Simulation summary

Compound  Symmetry  System  expt.  Functional  Remark  Result
rutile TaO2  P42/mnm  +1% biaxial strain in the (001) plane  -  DFT (LDA)  -  DOS near E_F (about ±0.2 eV) 0.373 states/eV per atom
Ba3ZnP2S  P4/mmm  at 0.5 GPa  -  PBE0  -  calculated energy band gap 1.60 eV
Ga2AlP2Sb  Imm2  -2.25% biaxial strain in the (001) plane  -  DFT-PBE  doubtful  harmonic mean of the directional hole effective masses 0.172 m_e
CdSnS2  R3m  -  -  PBE+D3(BJ)  -  effective mass of electrons 0.57 m_e
ordered Ge0.4Si0.6  R-3m  +3% biaxial strain in the (11-20) plane  -  DFT-PBE  -  c-axis lattice parameter 49.73 Å; D_calc 3.354 g/cm³; avg. NN distance r_NN 2.436 Å; shortest center-to-vertex distance in the Si coordination polyhedron 2.417 Å; longest center-to-vertex distance in the Si coordination polyhedron 2.484 Å; strain perpendicular to the (11-20) plane -1.119 %
FeCoMnNi  Pmmm  +1% uniaxial strain along [100]  -  MEAM (force field)  -  V/N 11.5 Å3/atom
h-BN  P63/mmc  +1.5% uniaxial strain along [1-100]  -  GFN1-xTB (tight binding)  -  total energy per atom referenced to zero strain 4.894 meV atom⁻¹; axial stress under uniaxial loading (tensile positive) 11.32 GPa
ordered In0.4Ga0.6Sb  R3m  -  -  SevenNet-l3i5 (machine-learned potential)  -  compression modulus 30 GPa
InGaBi2  R3m  -  -  DFT-PBE  -  DOS near E_F (about ±0.2 eV) 0.146 states/eV per atom
SnS  Pnma  on the lattice of SnSe  unstrained SnS (orthorhombic, Pnma): band gap = 1.11 eV (single crystal, 77 K, indirect, optical absorption)  hybrid DFT (HSE06)  -  calculated energy band gap 1.97 eV
NiIBr  -  atomically thin sheet  -  DFT-PBEsol  -  max. atomic spin moment m_s 1.257 μ_B
C14 Laves phase NbFe2  -  -  -  DFT-PBEsol  doubtful  magnetization M 0.14 μB per atom
ilmenite-type MnNiO3  R-3  -  -  DFT (r2SCAN)  doubtful  harmonic mean of the directional hole effective masses 4.252 m_e
Cd3F2Br4  I4/mmm  +0.8% biaxial strain in the (001) plane  -  SevenNet-0 (machine-learned potential)  -  total energy per atom referenced to zero strain 0.675 meV atom⁻¹; average in-plane stress (tensile positive) 0.420 GPa
NbSiC2  Pm  +3.6% biaxial strain in the (001) plane, other dimensions held  -  DFT-PBEsol  -  DOS near E_F (about ±0.4 eV) 0.338 states/eV per atom; total energy per atom referenced to zero strain 37.72 meV atom⁻¹; average in-plane stress (tensile positive) 13.94 GPa
ordered In0.5Ga0.5N  P3m1  -0.75% uniaxial strain along [1-100]  -  GFN1-xTB (tight binding)  -  V/N 14.9 Å3/atom